First-principles data

MACE-MPA-0 (machine-learned potential) gives orthorhombic K₂MnPI [Ima2, #46] (+3% biaxial strain in the (100) plane, other dimensions held) (remark: not the ground state) a strain energy Es of 7.728 meV atom⁻¹ and an average in-plane stress (tensile positive) of 1.150 GPa.